First-principles data

At the HSE06 level, Sn2TeSeO10 (space group No. 5) shows a strong-absorption onset (α = 10 μm⁻¹) of 4.664 eV, a power reflection coefficient at 589 nm of 7.878 %, an optical constant n at 589 nm of 1.780, an optical extinction coefficient at a wavelength of 589 nm of 0.000, an optical constant n at 193 nm of 1.824 and an optical extinction coefficient at a wavelength of 193 nm of 0.420.